{"compound": "Cl substituting for Cu at the metastable form of the coincidence interface of Al-terminated θ-CuAl2(001) with N-terminated WC-type TaN(0001)", "system": "substituting on the most open Cu site, one solute atom per 1.08 nm², matched at 3:15 surface cells, rotated by 15°, TaN strained by 0.1% and -3.7%", "method": "r²SCAN", "remark": "not checked against measurements; an idealized interface, with no sites tried inside the TaN; the clean interface may be only metastable; a lower structure may exist; the solute relaxes over 1 Å off that site", "segregation energy from its most stable form, off the lattice sites beside an empty Cu site, in bulk CuAl2 (negative if bound) [eV]": -2.61}
{"compound": "S substituting for Cu at the (211) twin boundary in θ-CuAl2", "system": "one solute atom per 0.74 nm²", "method": "GGA-PBEsol", "remark": "not checked against measurements; the solute relaxes over 1 Å off that site", "segregation energy from its most stable form, off the lattice sites beside an empty Cu site, in bulk CuAl2 (negative if bound) (most stable site) [eV]": -0.59}